formula	space group	theory	result
YAu8Ga2	C2/m, no. 12	r2SCAN meta-GGA	mean Bader charge (Y) 1.90 e; mean Bader charge (Au) -0.41 e; mean Bader charge (Ga) 0.68 e
YBiFe2O6	R3	r2SCAN+U	mean Bader charge (Y) 2.25 e; mean Bader charge (Bi) 1.96 e; mean Bader charge (Fe) 1.89 e; mean Bader charge (O) -1.33 e
YGaAl4	Immm, no. 71	r2SCAN meta-GGA	mean Bader charge (Y) 1.38 e; mean Bader charge (Ga) -0.45 e; mean Bader charge (Al) -0.23 e
Zr2IrZn16	R3m, no. 160	r2SCAN meta-GGA	mean Bader charge (Zr) 1.50 e; mean Bader charge (Ir) -1.27 e; mean Bader charge (Zn) -0.11 e
TbIr2Ge2	P4/nmm, no. 129	r2SCAN meta-GGA	mean Bader charge (Tb) 1.74 e; mean Bader charge (Ir) -1.19 e; mean Bader charge (Ge) 0.32 e
Ca2Fe2P2N	C2/m, no. 12	r2SCAN meta-GGA	mean Bader charge (Ca) 1.45 e; mean Bader charge (Fe) 0.70 e; mean Bader charge (P) -1.35 e; mean Bader charge (N) -1.60 e
Y4Al	I4/m, no. 87	r2SCAN meta-GGA	mean Bader charge (Y) 0.58 e; mean Bader charge (Al) -2.30 e
Ti3Pd2Pt	P4/mmm, no. 123	r2SCAN meta-GGA	mean Bader charge (Ti) 1.31 e; mean Bader charge (Pd) -1.24 e; mean Bader charge (Pt) -1.45 e
Rb2BiHBr6	Cm	r2SCAN+rVV10	mean Bader charge (Rb) 0.87 e; mean Bader charge (Bi) 1.47 e; mean Bader charge (H) 0.28 e; mean Bader charge (Br) -0.58 e
Sr2RhCu3Sb4	P-4m2, no. 115	r2SCAN meta-GGA	mean Bader charge (Sr) 1.42 e; mean Bader charge (Rh) -0.74 e; mean Bader charge (Cu) -0.16 e; mean Bader charge (Sb) -0.41 e
K2GaI3	Immm, no. 71	r2SCAN+rVV10	mean Bader charge (K) 0.82 e; mean Bader charge (Ga) 0.58 e; mean Bader charge (I) -0.74 e
Ba2Ag3ZnAl4	P-4m2, no. 115	r2SCAN meta-GGA	mean Bader charge (Ba) 1.23 e; mean Bader charge (Ag) -1.42 e; mean Bader charge (Zn) -0.70 e; mean Bader charge (Al) 0.63 e
Ac4AlTe3	Pm-3m, no. 221	r2SCAN+rVV10	mean Bader charge (Al) -1.64 e; mean Bader charge (Ac) 1.58 e; mean Bader charge (Te) -1.56 e
YSc4S6	Cmcm	r2SCAN meta-GGA	mean Bader charge (Y) 2.01 e; mean Bader charge (Sc) 1.70 e; mean Bader charge (S) -1.47 e
Cr3Ir7	C2/m, no. 12	r2SCAN meta-GGA	mean Bader charge (Cr) 1.08 e; mean Bader charge (Ir) -0.46 e
RuCuAl2	P4/mmm	r2SCAN meta-GGA	mean Bader charge (Ru) -2.61 e; mean Bader charge (Cu) -1.06 e; mean Bader charge (Al) 1.84 e